r2SCAN meta-GGA gives Cd2S3SeZn2 in Pmm2, orthorhombic a static permittivity of 9.3. DFT-LDA gives KLuO2 in P63/mmc (on the lattice of KYO2) a static permittivity of 15.9. DFT (PBEsol) predicts that AuBrO2Sr2 in R-3m, rhombohedral (lattice parameters set to Sr2AgO2Br values) has a static permittivity of 8.5. DFT (PBEsol) predicts that CsScSeTe in R3m, rhombohedral has a static permittivity of 16.6.